DFT results

## diamond cubic Si, pair made of a gold substitutional and interstitial iron, charge -1, spin 2, about Cs symmetry, nucleus: Si with 4 Si at 2.33 to 2.36 Å, 4.74 Å from the atom with the most spin, mean of 2 alike
PBEsol on HSE06 geometries results
remark: the ground state is unsure; another electronic state than HSE06's; not a gapped ground state in this method; the isotropic part lacks core polarization
isotropic ²⁹Si hyperfine coupling a: -12.1 MHz
axial ²⁹Si hyperfine coupling b (A∥ = a + 2b): -1.63 MHz

## B1 MgO, pair made of magnesium-site gallium and magnesium-site gallium, charge +1, spin 1/2, about C2v symmetry, nucleus: O with 5 Mg at 2.08 to 2.12 Å and 1 Ga at 2.16 Å, 2.16 Å from the atom with the most spin, mean of 2 alike
r2SCAN on HSE06 geometries results
remark: this charge is never the stable one; in a test radical the isotropic part was over 25% off the all-electron value
isotropic ¹⁷O hyperfine coupling a: -122 MHz
axial ¹⁷O hyperfine coupling b (A∥ = a + 2b): -10.3 MHz